DFT results

r²SCAN + Boltzmann transport with a constant relaxation time run on La4B4Cl5 (C2/m), r2SCAN structure, axes b < c < a (remark: this method missed its lab check on Hall coefficients for a constant mean free path; may not be converged; so anisotropic that a polycrystal's value can lie far from the mean; numerically unsure, as it hardly conducts in one direction) finished: direction-averaged initial slope dρ_H/dB of the ordinary Hall resistivity at 295 K (negative if electron-like) = 65.7 ×10⁻¹⁰ m³/C
LAK + Boltzmann transport with a constant relaxation time run on Mg2Ir5GeB2 (P4/mbm), r2SCAN structure (remark: the same calculation in r2SCAN missed its lab check on Hall coefficients for a constant mean free path; a component's sign depends on the scattering that is assumed; so anisotropic that a polycrystal's value can lie far from the mean) finished: ordinary Hall coefficient for B ∥ a and ω_cτ ≪ 1 at 295 K (R_H < 0 for electrons) = 2.86 ×10⁻¹⁰ m³/C, low-field ordinary Hall coefficient R_H at 295 K for B ∥ c = 7.67 ×10⁻¹⁰ m³/C, direction-averaged initial slope dρ_H/dB of the ordinary Hall resistivity at 295 K (negative if electron-like) = 4.46 ×10⁻¹⁰ m³/C
r²SCAN + Boltzmann transport with a constant mean free path run on gold thallium antimonide (AuTlSb) (Pna2_1), r2SCAN structure, axes c < a < b (remark: this method missed its lab check; without dispersion, so weakly bound layers or chains may lie too far apart; the bands' parts of the mean Hall coefficient nearly cancel, so unequal scattering could change even its sign; so anisotropic that a polycrystal's value can lie far from the mean) finished: ordinary Hall coefficient for B ∥ a and ω_cτ ≪ 1 at 295 K (R_H < 0 for electrons) = 26.4 ×10⁻¹⁰ m³/C, initial slope dρ_H/dB of the ordinary Hall resistivity for B ∥ b at 295 K (negative if electron-like) = 20.6 ×10⁻¹⁰ m³/C, low-field ordinary Hall coefficient R_H at 295 K for B ∥ c = 11.1 ×10⁻¹⁰ m³/C, direction-averaged initial slope dρ_H/dB of the ordinary Hall resistivity at 295 K (negative if electron-like) = 19.4 ×10⁻¹⁰ m³/C
r²SCAN + Boltzmann transport with a constant mean free path run on YPd2Si2 (I4/mmm), r2SCAN structure (remark: this method missed its lab check; the bands' parts of the mean Hall coefficient nearly cancel, so unequal scattering could change even its sign) finished: ordinary Hall coefficient for B ∥ a and ω_cτ ≪ 1 at 295 K (R_H < 0 for electrons) = 1.30 ×10⁻¹⁰ m³/C, low-field ordinary Hall coefficient R_H at 295 K for B ∥ c = -1.04 ×10⁻¹⁰ m³/C, direction-averaged initial slope dρ_H/dB of the ordinary Hall resistivity at 295 K (negative if electron-like) = 0.523 ×10⁻¹⁰ m³/C